When tetragonal Cu₃In in I4/mmm is calculated with r2SCAN, the lattice constant a is 3.850 Å, the lattice constant c is 7.457 Å, the density is 9.177 g/cm³ and the mean distance to the nearest neighbour is 2.680 Å.
We ran r2SCAN on RhF3 in R-3c and found that its lattice constant a is 4.879 Å, its lattice constant c is 13.63 Å, its density is 5.670 g/cm³, its mean distance to the nearest neighbour is 1.985 Å and its mean distance from Rh to its 6 nearest neighbours is 1.985 Å. As measured, it has a = 4.87, c = 13.55 Å.
When NbVF6 in I4/mmm (+4.5% biaxial strain in the (001) plane) is calculated with PBEsol, the lattice constant a is 5.896 Å, the lattice constant c is 7.872 Å, the density is 3.129 g/cm³, the mean distance to the nearest neighbour is 2.014 Å, the shortest distance from F to its first shell of neighbours is 1.962 Å and the longest distance from F to its first shell of neighbours is 2.107 Å.
When Sc4Ga2CN in P-3m1 is calculated with PBEsol, the lattice constant a is 3.227 Å, the lattice constant c is 14.24 Å, the density is 4.465 g/cm³ and the mean distance to the nearest neighbour is 2.412 Å.
When rhombohedral Ba₂IrCu in R3m (under 2 GPa) is calculated with r2SCAN, the lattice constant a is 4.330 Å, the lattice constant c is 24.01 Å, the density is 6.778 g/cm³, the mean distance to the nearest neighbour is 2.854 Å, the shortest distance from Ba to its first shell of neighbours is 3.207 Å and the longest distance from Ba to its first shell of neighbours is 3.211 Å.
We ran PBEsol on rhombohedral Ga₅Al₂SbAs₆ in R3m ([112̄0] axis strained uniaxially by +2%) and found that its lattice constant a is 4.053 Å, its lattice constant c is 69.27 Å, its density is 4.860 g/cm³, its mean distance to the nearest neighbour is 2.465 Å, its shortest distance from Sb to its first shell of neighbours is 2.565 Å and its longest distance from Sb to its first shell of neighbours is 2.639 Å.
We ran r2SCAN on Ag5Sn in C2 (-3% biaxial strain in the (100) plane) and found that its lattice constant a is 9.121 Å, its lattice constant b is 4.951 Å, its lattice constant c is 5.511 Å, its density is 10.20 g/cm³, its mean distance to the nearest neighbour is 2.848 Å and its shortest distance from Sn to its first shell of neighbours is 2.854 Å.
When rocksalt KF (-1.6% (111) biaxial strain) is calculated with HSE06, the lattice constant a is 5.346 Å, the density is 2.528 g/cm³, the mean distance to the nearest neighbour is 2.673 Å, the shortest distance from F to its first shell of neighbours is 2.673 Å, the longest distance from F to its first shell of neighbours is 2.673 Å and the strain normal to the (111) plane is 1.388 %. In experiments on unstrained KF (NaCl type, Fm-3m), the density is 2.48 g/cm³ (293 K). In experiments on unstrained KF (rock salt, Fm-3m), a = 5.351 Å.
When orthorhombic La₄O₄TeS in Cmmm (+0.8% (100) biaxial strain) is calculated with r2SCAN, the lattice constant a is 5.711 Å, the lattice constant b is 13.01 Å, the lattice constant c is 5.783 Å, the density is 6.023 g/cm³, the mean distance to the nearest neighbour is 2.601 Å and the shortest distance from La to its first shell of neighbours is 2.376 Å.
When rhombohedral ordered Sr₀.₅Ca₀.₅Br in R3̄m is calculated with r2SCAN, the lattice constant a is 4.364 Å, the lattice constant c is 29.36 Å, the density is 2.958 g/cm³, the mean distance to the nearest neighbour is 3.079 Å, the shortest distance from Br to its first shell of neighbours is 3.045 Å and the longest distance from Br to its first shell of neighbours is 3.184 Å.
We ran r2SCAN on Hg2Zn3Se4Te in R3m (+1% biaxial strain in the (0001) plane) and found that its lattice constant a is 4.251 Å, its lattice constant c is 51.55 Å, its density is 6.428 g/cm³, its mean distance to the nearest neighbour is 2.547 Å, its shortest distance from Hg to its first shell of neighbours is 2.648 Å and its longest distance from Hg to its first shell of neighbours is 2.663 Å.
We ran r2SCAN on orthorhombic NaYSeTe in I2₁2₁2₁ (+0.8% (001) biaxial strain) and found that its lattice constant a is 7.563 Å, its lattice constant b is 7.620 Å, its lattice constant c is 9.367 Å, its density is 3.918 g/cm³, its mean distance to the nearest neighbour is 2.836 Å and its shortest distance from Te to its first shell of neighbours is 2.974 Å.
We ran r2SCAN+rVV10 on orthorhombic Pb₃CdSSe₃ in Imm2 (-1% (001) biaxial strain) and found that its lattice constant a is 4.061 Å, its lattice constant b is 8.464 Å, its lattice constant c is 12.33 Å, its density is 7.859 g/cm³, its mean distance to the nearest neighbour is 2.769 Å and its shortest distance from Pb to its first shell of neighbours is 2.695 Å.
When monoclinic Ca₂Pb₃O₈ in C2/m (under 10 GPa) is calculated with r2SCAN, the lattice constant a is 11.17 Å, the lattice constant b is 6.486 Å, the lattice constant c is 5.423 Å, the density is 7.547 g/cm³, the mean distance to the nearest neighbour is 2.154 Å and the shortest distance from Ca to its first shell of neighbours is 2.262 Å.
When Be2CdZn3Te6 in P3m1 is calculated with r2SCAN, the lattice constant a is 4.261 Å, the lattice constant c is 21.09 Å, the density is 5.470 g/cm³, the mean distance to the nearest neighbour is 2.572 Å, the shortest distance from Zn to its first shell of neighbours is 2.629 Å and the longest distance from Zn to its first shell of neighbours is 2.639 Å.
We ran r2SCAN on alpha-Ga2O3 in R-3c and found that its lattice constant a is 4.998 Å, its lattice constant c is 13.47 Å, its density is 6.407 g/cm³, its mean distance to the nearest neighbour is 1.932 Å, its shortest distance from Ga to its first shell of neighbours is 1.932 Å and its longest distance from Ga to its first shell of neighbours is 2.075 Å. In experiments on it, a = 4.982, c = 13.433 Å (α (corundum)) and the density is 6480 kg/m³ (α).
We ran r2SCAN on cubic La₃SnO in Pm3̄m and found that its lattice constant a is 5.060 Å, its density is 7.066 g/cm³ and its mean distance to the nearest neighbour is 2.740 Å.
When SrO in P63/mmc is calculated with r2SCAN, the lattice constant a is 3.547 Å, the lattice constant c is 6.209 Å, the density is 5.086 g/cm³, the mean distance to the nearest neighbour is 2.570 Å and the mean distance from Sr to its 6 nearest neighbours is 2.570 Å. Experimentally, SrO (cubic, Fm-3m) has a density of 4.99 g/cm³ (single crystal, 300 K).
We ran HSE06 on triclinic KBr₃ in P1̄ and found that its lattice constant a is 6.568 Å, its lattice constant b is 6.882 Å, its lattice constant c is 8.653 Å, its density is 2.843 g/cm³ and its mean distance to the nearest neighbour is 2.728 Å.
We ran r2SCAN on orthorhombic CdPtSn₂O₆ in Cmmm ([001] axis strained uniaxially by +1.5%) and found that its lattice constant a is 7.464 Å, its lattice constant b is 10.32 Å, its lattice constant c is 3.295 Å, its density is 8.389 g/cm³, its mean distance to the nearest neighbour is 2.065 Å and its shortest distance from O to its first shell of neighbours is 2.002 Å.
When Au3VSe4 in P-43m is calculated with HSE06, the lattice constant a is 6.057 Å, the density is 7.156 g/cm³, the mean distance to the nearest neighbour is 2.451 Å, the shortest distance from Se to its first shell of neighbours is 2.389 Å and the longest distance from Se to its first shell of neighbours is 2.555 Å.
When TiZrSnS6 in Cm is calculated with r2SCAN+D3(BJ), the lattice constant a is 13.19 Å, the lattice constant b is 3.582 Å, the lattice constant c is 8.655 Å, the density is 3.793 g/cm³, the mean distance to the nearest neighbour is 2.472 Å and the β of the conventional cell is 105.4 °.
When orthorhombic Cs₂AgAs in Cmcm (+4.5% (001) biaxial strain) is calculated with r2SCAN, the lattice constant a is 11.68 Å, the lattice constant b is 8.554 Å, the lattice constant c is 6.226 Å, the density is 4.790 g/cm³, the mean distance to the nearest neighbour is 3.176 Å and the shortest distance from Ag to its first shell of neighbours is 2.554 Å.
When monoclinic SnMoS₄ in Cm is calculated with rVV10, the lattice constant a is 11.78 Å, the lattice constant b is 3.442 Å, the lattice constant c is 6.425 Å, the density is 4.436 g/cm³, the mean distance to the nearest neighbour is 2.469 Å and the β of the conventional cell is 99.69 °.
We ran r2SCAN on KMnSe2 in I-4m2 and found that its lattice constant a is 3.915 Å, its lattice constant c is 13.95 Å, its density is 3.913 g/cm³ and its mean distance to the nearest neighbour is 2.694 Å.
When monoclinic Cu₂ZrTe₃ in C2/m (under 4 GPa) is calculated with r2SCAN, the lattice constant a is 19.99 Å, the lattice constant b is 3.999 Å, the lattice constant c is 7.147 Å, the density is 7.056 g/cm³, the mean distance to the nearest neighbour is 2.599 Å and the shortest distance from Zr to its first shell of neighbours is 2.755 Å.
When Ga3AlP3As in Amm2 is calculated with HSE06, the lattice constant a is 3.904 Å, the lattice constant b is 7.809 Å, the lattice constant c is 11.04 Å, the density is 3.986 g/cm³ and the mean distance to the nearest neighbour is 2.377 Å.
We ran r2SCAN on tetragonal ordered Mg₀.₅Cd₀.₅Se in P4/mmm and found that its lattice constant a is 3.956 Å, its lattice constant c is 5.602 Å, its density is 5.582 g/cm³ and its mean distance to the nearest neighbour is 2.797 Å.
When rhombohedral Pb₂CdSn₂S₅ in R3̄m (+1.5% (0001) biaxial strain) is calculated with r2SCAN, the lattice constant a is 4.175 Å, the lattice constant c is 49.39 Å, the density is 6.177 g/cm³, the mean distance to the nearest neighbour is 2.900 Å, the shortest distance from Sn to its first shell of neighbours is 2.913 Å and the longest distance from Sn to its first shell of neighbours is 2.926 Å.
When cubic BaCaNb₂O₆ in Fm3̄m (under 7.5 GPa) is calculated with r2SCAN, the lattice constant a is 8.004 Å, the density is 5.949 g/cm³, the mean distance to the nearest neighbour is 2.167 Å and the mean distance from the Ca site to its 12 nearest neighbours is 2.830 Å.
We ran PBEsol on orthorhombic Ti₃N₂O₃ in Cmcm and found that its lattice constant a is 3.808 Å, its lattice constant b is 9.696 Å, its lattice constant c is 9.779 Å, its density is 4.040 g/cm³ and its mean distance to the nearest neighbour is 1.951 Å.
We ran HSE06 on rhombohedral ordered Cd₀.₇₅Hg₀.₂₅Te in R3m (under 2 GPa) and found that its lattice constant a is 4.573 Å, its lattice constant c is 44.76 Å, its density is 6.441 g/cm³, its mean distance to the nearest neighbour is 2.799 Å, its shortest distance from Cd to its first shell of neighbours is 2.797 Å and its longest distance from Cd to its first shell of neighbours is 2.803 Å.